{"formula": "silicon (111) surface, fully hydrogen-terminated with one H per top Si atom, after adsorbing 2.6 HCl per nm²", "case": "removal of one surface atom as SiCl2(g), simulation cell with a 1.15 nm² cross-section parallel to the surface", "xc": "RPBE//r2SCAN+rVV10", "remark": "not checked against measurements; a rebuilt layer, which a real surface needn't reach; an upper bound", "energy required for removal at the least strongly held site found, any ligands being taken from the surface [eV]": 1.06}